Computed values

Within RPBE on r²SCAN geometries, migration of the Cr interstitial in tetragonal elemental tantalum (P4₂/mnm, #136) (remark: not checked against measurements; activation energies built on it missed their lab check) is found to have a migration barrier (along [001]) of 1.16 eV and a migration barrier (in all three dimensions) of 1.29 eV.
An In atom (with a share of the trapped electrons; neighbours O at 2.14, 2.15, 2.19 and 2.23 Å; nearest metal In at 2.92 Å; 2.05 Å from the defect) at an O vacancy holding one H (charge -1; as H on metal; the missing O was bonded to 2 In and 2 Ga; nearest metals In at 1.6 Å, In at 2.1 Å, Ga at 2.2 Å, Ga at 2.3 Å and Zn at 3.4 Å) in amorphous indium gallium zinc oxide with an atomic ratio of In:Ga:Zn = 2:3:1 was studied in HSE06 ΔSCF on r²SCAN geometries (remark: not checked against measurements; a learned potential made the glass; metals trap two of the electrons, and in HSE06 such forms are almost never as stable as charge +1; without the cell's charged background, about 0.2 eV higher per unit of positive charge), where its core-level In 3d binding-energy shift (relative to its element's mean in the defect-free film) equals -0.76 eV.
A Ga atom (bonded to 4 O; 3.25 Å from the defect) at an O vacancy holding two H (charge +2; as one H on metal and a hydroxyl; the missing O was bonded to 3 Ga; nearest metals Ga at 1.8 Å, Ga at 1.8 Å, Ga at 2.3 Å, Ga at 2.9 Å and Ga at 3.3 Å) in amorphous Ga₂O₃ (a-Ga₂O₃) was studied in r²SCAN (remark: not checked against measurements; a learned potential made the glass; without the cell's charged background, about 0.2 eV higher per unit of positive charge; with the core hole its sign may differ), where its initial-state Ga 1s binding-energy shift (relative to its element's mean in the defect-free film) equals -0.25 eV and its initial-state Ga 1s binding-energy shift (relative to the same atom without the defect) equals 0.07 eV.
Within HSE06-D3(BJ)//r²SCAN+rVV10, the etch step (*Cl)2(*O)TiCl2 → the surface without it + TiCl4(g) (TiCl4 leaving; once the site has reacted with 4 HCl) on clean anatase TiO₂(001) (periodic surface cell, 1.28 nm² in area) (remark: not checked against measurements; other bonds change too; the surface is metastable, as it has a lower form) is found to have a reaction energy (to the separated products) of 2.31 eV and a desorption energy of the gaseous product of 1.21 eV.
Within r²SCAN+rVV10, Pt₁ on 3% biaxially strained (tensile) graphene (remark: this method missed its lab check on barriers) is found to have a hopping diffusion barrier in the easiest direction of 0.183 eV.
Interstitial Mo in tetragonal ordered Mg₀.₅Zn₀.₅Se (P4̄m2, #115) (ordered phase of the alloy) was studied in DD-RSH-CAM, where its distance from the Mo atom to its nearest neighbour, Se (charge +3) equals 2.69 Å, its distance from the Mo atom to its nearest neighbour, Se (charge +2) equals 2.66 Å, its distance from the Mo atom to its nearest neighbour, Zn (charge +1) equals 2.63 Å, its distance from the Mo atom to its nearest neighbour, Zn (charge 0) equals 2.59 Å and its distance from the Mo atom to its nearest neighbour, Zn (charge -1) equals 2.52 Å.
the aqueous cleavage of the Si-O bond of Si(CH3)2-O in the ring Si(CH3)2O(SiH2O) (a cluster model of a low-k organosilicate) by F⁻ (3 added explicit waters, c(etchant) = 1 mol/L, along the associative path) was studied in LC-ωPBE-D3(BJ)/SMD//B3LYP-D4 (remark: this method missed its lab check), where its Gibbs energy of the first transition state relative to the separated reactants (Si-F forms, 25 °C) equals 40.1 kJ/mol, its Gibbs energy of the intermediate relative to the separated reactants (adduct, 25 °C) equals 15.3 kJ/mol, its Gibbs energy of the second transition state relative to the separated reactants (Si-O breaks, 25 °C) equals 20.7 kJ/mol and its Gibbs energy of the product complex relative to the separated reactants (25 °C) equals -51.8 kJ/mol.
Within HSE06 on r²SCAN geometries, BAs (space group F-43m) doped with Zn to 2.3×10²¹ cm⁻³ (6.25% substitution of B) (periodic charge-neutral doping, pristine r2SCAN lattice constants, SOC not included) (remark: not checked against measurements; the mass is rough, as the band is strongly mixed) is found to have a band velocity relative to the undoped band's (corrected for the array's band folding, at the Fermi surface) of 0.99.